Simulation summary

formula  space group  system  theory  result  measured
HfTi5C4  P3m1  at 4 GPa  r²SCAN+SOC  average volume per atom 12.4 Å3/atom  -
Pb₅SnSTeSe₄  No. 8  -  HSE  calculated lowest direct bandgap 0.463 eV  -
La5YSe4  I4/m  -  SG4  ΔH_f -1.32 eV per atom  -
Fr3HBr2  P-3m1  -  PET-MAD-S 1.6+D3(BJ) (machine-learned potential)  G_VRH 5.41 GPa; Hill-averaged Young's modulus 14.05 GPa; elastic stiffness c11 17.10 GPa; elastic stiffness c12 8.06 GPa; elastic stiffness c13 8.24 GPa; elastic stiffness c33 22.39 GPa  -
Mg₂Sc₆O  No. 225  -3.6% biaxial strain in the (001) plane  MACE-MPA-0 (machine-learned potential)  average volume per atom 20.5 Å3/atom  -
Mg4SeSTe2  Aem2  -  HSE  average volume per atom 28.6 Å3/atom  -
CH₄N₂Se  No. 129  at 2 GPa  GW (G₀W₀@r²SCAN)  calculated bandgap energy 6.36 eV  -
Mg₇Sn  No. 225  +3% biaxial strain in the (001) plane, other dimensions held  PET-MAD-S 1.6 (machine-learned potential)  total energy per atom referenced to zero strain 11.38 meV per atom; average in-plane stress (tensile positive) 2.538 GPa  -
Zr3Bi2Ga  Cmcm  -  GGA-PBEsol  average DOS within approximately ±0.4 eV of the Fermi level 0.863 states/eV per atom; G_VRH 34.26 GPa; Hill-averaged Young's modulus 91.86 GPa; VRH Poisson's ratio 0.341; polycrystalline P-wave velocity 3.947 km/s; polycrystalline transverse sound velocity 1.940 km/s  -
V₄AuAlSi₂  No. 187  -  HSE  average volume per atom 15.1 Å3/atom  -
B3 ZnO  -  +2.25% shear strain between [110] and [001]  GGA-PBEsol  absorption edge at α = 10 μm⁻¹ 2.224 eV; 589 nm reflectivity 14.45 %; refractive index at 589 nm 2.106; extinction coefficient κ (λ = 589 nm) 0.447; refractive index at 193 nm 2.053; extinction coefficient κ (λ = 193 nm) 0.612  unstrained ZnO (wurtzite, P63mc): refractive index = 2.029 (one of two listed values)
Ga₅N₂P₂As  No. 44  -  GGA-PBEsol  effective mass of electrons 0.07 m_e  -
Ru₂Nb₂C₃  No. 12  -  BLYP  average DOS within approximately ±0.2 eV of the Fermi level 0.382 states/eV per atom  -
TeAsCl  P3m1  -  rev-vdW-DF2  G_VRH 19.27 GPa; Hill-averaged Young's modulus 48.09 GPa; elastic stiffness c11 78.75 GPa; elastic stiffness c12 19.26 GPa; elastic stiffness c13 17.85 GPa  -
CaY₂O₄  No. 227  -  MACE-MPA-0+D3(BJ) (machine-learned potential)  ΔH_f -3.58 eV per atom  -
HfFeIr₆  No. 225  on the lattice of HfTaIr6  GGA-PBEsol  average DOS within approximately ±0.2 eV of the Fermi level 1.081 states/eV per atom; spin polarization near E_F 36.28 %; largest atomic spin magnetic moment 2.666 μB  -